DFT results

[DFT (r2SCAN)] GaAs, Sn–S defect pair (SnGa–SAs), charge 0, C3v symmetry, local vibrational mode: the only one, 2-fold degenerate (remark: the structure may be metastable in r2SCAN): fraction of the mode's kinetic energy localized on the defect's S atom = 0.71, mode KE fraction on one Ga at 2.36 Å from defect S (max. of 3 values) = 0.07, 2nd largest fractional contribution to the mode kinetic energy among the 3 Ga neighbours 2.36 Å away from the S of the defect = 0.07, mode KE fraction on one Ga at 2.36 Å from defect S (3rd highest of 3 values) = 0.07